First-principles data

formula & space group & method & shear modulus [GPa] & Young's modulus [GPa] & Poisson ratio & density [g/cm³] & hydrostatic bulk modulus [GPa] & universal anisotropy index & observed \\
\hline
V2MoS6 & C2/m & r2SCAN+rVV10 & 27.7 & 69.1 & 0.25 & 4.04 & 39.0 & 6.4 & - \\
Zr4Ir3Pt & Pm & r²SCAN & 43.8 & 121 & 0.38 & 12.7 & 161 & 2.2 & - \\
Ba5Cr3O12F & P63 & r2SCAN+U & 26.7 & 70.3 & 0.32 & 4.75 & 64.1 & 0.05 & - \\
Cr6AlSi & Pm-3 & r²SCAN & 123 & 248 & 0.01 & 6.14 & 84.3 & 0.01 & - \\
YCoIn & C2/m & r²SCAN & 35.3 & 92.1 & 0.30 & 6.85 & 78.0 & 2.0 & - \\
Sc2Pt4GaSi & Amm2 & r²SCAN & 67.7 & 180 & 0.33 & 12.4 & 175 & 1.4 & - \\
V2IrN & R3m & r²SCAN & 153 & 394 & 0.28 & 11.4 & 304 & 0.26 & - \\
NbCoPd & Cmcm & r²SCAN & 68.1 & 183 & 0.34 & 9.91 & 189 & 1.8 & - \\
Cu3PtO6 & R3 & r²SCAN & 66.0 & 179 & 0.35 & 8.00 & 203 & 0.35 & - \\
CuMgO2 & I4_1/amd & r²SCAN & 91.6 & 229 & 0.25 & 5.22 & 130 & 1.3 & - \\
inverse spinel NiGa2O4 & Imma & r2SCAN+U & 93.7 & 245 & 0.31 & 6.16 & 212 & 0.37 & - \\
aeschynite-type CaTa2O6 & - & r²SCAN & 85.1 & 213 & 0.25 & 7.41 & 140 & 0.54 & - \\
tetragonal Zn3P2 & - & r²SCAN & 39.4 & 100 & 0.27 & 4.69 & 73.6 & 0.26 & Young's modulus = 76.4 GPa (polycrystal, ultrasonic wave velocities), density = 4.55 g/cm³ (288 to 298 K) \\
Ni2CuSi4 & R-3m & r²SCAN & 66.6 & 174 & 0.31 & 5.28 & 152 & 0.54 & - \\
Sc5NCl8 & C2/m & r²SCAN & 26.9 & 65.2 & 0.21 & 3.00 & 35.3 & 0.69 & - \\
Zn4SeS3 & R3m & r²SCAN & 34.1 & 88.9 & 0.30 & 4.46 & 74.7 & 0.88 & - \\
C5H11O6P & P-1 & r2SCAN+rVV10 & 5.5 & 14.5 & 0.32 & 1.65 & 12.2 & 2.3 & - \\
SrMg5Ir2 & Immm & r²SCAN & 30.1 & 76.0 & 0.27 & 5.57 & 52.9 & 0.71 & - \\
SmCrTeO6 & P-31c & r2SCAN+U & 74.0 & 192 & 0.30 & 6.17 & 155 & 0.63 & - \\
FeN2F2 & C2/m & r2SCAN+rVV10 & 9.4 & 25.1 & 0.33 & 2.86 & 15.9 & 9.3 & - \\
Rh4Ir5 & I4/mmm & r²SCAN & 205 & 510 & 0.25 & 18.1 & 334 & 0.18 & - \\
ZrTiCu & P4/mmm & r²SCAN & 52.6 & 138 & 0.31 & 6.51 & 122 & 0.64 & - \\
Mg2ZnGa3 & Cm & r²SCAN & 28.8 & 74.9 & 0.30 & 4.92 & 61.3 & 1.4 & - \\
NaEu(C2O4)(SO3)·3H2O & P-1 & r2SCAN+rVV10 & 16.0 & 42.1 & 0.31 & 2.98 & 36.8 & 3.0 & - \\
MgMn2F6 & R-3 & r2SCAN+U & 14.2 & 33.9 & 0.20 & 3.05 & 18.6 & 3.2 & - \\
Mg2Ag6Al & P4_2/mnm & r²SCAN & 30.7 & 82.9 & 0.35 & 7.79 & 91.4 & 0.84 & - \\
ScMnSi & P4/nmm & r²SCAN & 66.5 & 162 & 0.22 & 4.24 & 94.1 & 0.15 & ScMnSi (Fe2P type, P-62m): density = 4.44 g/cm³ (X-ray density, X-ray diffraction) \\
Sc6P3Se2S & C2/m & r²SCAN & 66.6 & 162 & 0.22 & 3.99 & 96.2 & 0.35 & - \\
Mg3V2O8 & R-3m & r²SCAN & 70.8 & 179 & 0.26 & 3.53 & 125 & 0.08 & Mg3V2O8 (orthorhombic, Cmce): density = 3.473 g/cm³ (calculated crystallographic density) \\
PtI3 & C2/c & r2SCAN+rVV10 & 14.7 & 36.3 & 0.23 & 7.21 & 21.3 & 0.48 & density = 7.414 g/cm³ \\
PdAg2Zn9 & P-1 & r²SCAN & 40.9 & 109 & 0.33 & 8.68 & 109 & 0.32 & - \\
Ti6AuZn & Pm-3 & r²SCAN & 68.4 & 174 & 0.27 & 7.00 & 129 & 0.06 & - \\